{"compound": "AlCaInS4", "space_group": "#63", "method": "PBEsol", "formation energy [eV per atom]": -1.2}
{"compound": "BiClS2Zn", "space_group": "#12", "method": "SevenNet-l3i5 (machine-learned potential)", "formation energy [eV per atom]": -0.6}
{"compound": "AuMoZn", "space_group": "#99", "method": "PET-OMAD-S (machine-learned potential)", "formation energy [eV per atom]": 0.1}
{"compound": "ordered Ga0.25In0.75N", "space_group": "#31", "method": "r²SCAN", "formation energy [eV per atom]": -0.2}
{"compound": "CsHS3", "space_group": "#4", "method": "PET-OMat-S (machine-learned potential)", "formation energy [eV per atom]": -0.5}
{"compound": "N3P3Rb2", "space_group": "#69", "method": "r²SCAN", "formation energy [eV per atom]": 0.0}
{"compound": "In2BiSe", "space_group": "R-3m", "method": "r²SCAN", "formation energy [eV per atom]": -0.2}
{"compound": "Al2InB2As5", "space_group": "Cm", "method": "PBEsol+D3(BJ)", "remark": "doubtful: it includes the strain energy of another functional's geometry", "formation energy [eV per atom]": 0.0}
{"compound": "Al7As3InN5", "space_group": "#6", "method": "r²SCAN", "formation energy [eV per atom]": -0.7}
{"compound": "GaMgSe2Te2Tl", "space_group": "#5", "method": "vdW-DF", "formation energy [eV per atom]": -0.6}
{"compound": "AgBr2Cs", "space_group": "#129", "method": "r²SCAN+D3(BJ)-ATM", "formation energy [eV per atom]": -1.4}
{"compound": "Rh2In3Sn", "space_group": "Fmm2", "method": "PBEsol", "formation energy [eV per atom]": -0.4}
{"compound": "Ti5MoC3N3", "space_group": "P3m1", "method": "SG4", "formation energy [eV per atom]": -1.2}
{"compound": "Lu3GaInN5", "space_group": "Imm2", "method": "PET-OMat-S+D3(BJ) (machine-learned potential)", "formation energy [eV per atom]": -1.2}
{"compound": "CaO6Ta2", "space_group": "#12", "method": "HSE06", "remark": "doubtful: it includes the strain energy of another functional's geometry", "formation energy [eV per atom]": -3.1}
{"compound": "FeCu2Al4", "space_group": "I4/mmm", "method": "PET-OMat-S (machine-learned potential)", "formation energy [eV per atom]": -0.2}
{"compound": "SrCu2Si", "space_group": "P63/mmc", "method": "PBEsol", "formation energy [eV per atom]": -0.3}
{"compound": "F6In2MgZn", "space_group": "#225", "method": "SevenNet-l3i5 (machine-learned potential)", "formation energy [eV per atom]": -2.4}
{"compound": "AuCl3K4", "space_group": "#221", "method": "r²SCAN+SOC", "formation energy [eV per atom]": -1.7}
{"compound": "SrScAg5", "space_group": "I-4m2", "method": "LDA", "remark": "doubtful: it includes the strain energy of another functional's geometry", "formation energy [eV per atom]": -0.2}
{"compound": "B2CaCo3", "space_group": "#191", "method": "SevenNet-l3i5 (machine-learned potential)", "formation energy [eV per atom]": -0.4}
{"compound": "Ge2InKO6", "space_group": "#15", "method": "LDA", "formation energy [eV per atom]": -2.1}
{"compound": "ZrTiAs2", "space_group": "P-3m1", "method": "r²SCAN", "formation energy [eV per atom]": -1.0}
{"compound": "Au2CdSiTe4", "space_group": "#121", "method": "r²SCAN", "formation energy [eV per atom]": -0.1}
{"compound": "NPtV3", "space_group": "#221", "method": "RPA@r²SCAN", "formation energy [eV per atom]": -0.8}
{"compound": "CHf2N2Zr", "space_group": "#156", "method": "HSE06", "formation energy [eV per atom]": -1.6}
{"compound": "MoNb3W2", "space_group": "#10", "method": "HSE06", "formation energy [eV per atom]": 0.0}
{"compound": "RuSi2Ti2", "space_group": "#127", "method": "r²SCAN", "formation energy [eV per atom]": -0.8}
{"compound": "ordered Al0.5In1.5O3", "space_group": "#146", "method": "LDA", "remark": "doubtful: it includes the strain energy of another functional's geometry", "formation energy [eV per atom]": -2.3}
{"compound": "In2PdZn3Zr2", "space_group": "#115", "method": "HSE06", "remark": "doubtful: it includes the strain energy of another functional's geometry", "formation energy [eV per atom]": -0.3}
{"compound": "BrCaI2K", "space_group": "#63", "method": "r²SCAN", "formation energy [eV per atom]": -2.1}
{"compound": "MgGeAsP", "space_group": "I212121", "method": "r²SCAN+D3(BJ)", "formation energy [eV per atom]": -0.4}